According to r2SCAN+rVV10, a substrate-free HfO2 film with a thickness of 6 cation layers, cut parallel to the (001) plane of the polar Pca21 crystal (polar axis c, 1×2 cell, with 2 × (OH⁻ added on the positive face and H⁺ added on the negative face), doped with 2 In for Hf and 1 O vacancy per 52 Å² cell, dopants in the outermost cation layer at the polarization's positive face) (remark: this method missed its lab check; includes a lasting rearrangement of the host) has a segregation energy from the film's middle (negative if favorable) of -0.184 eV per In.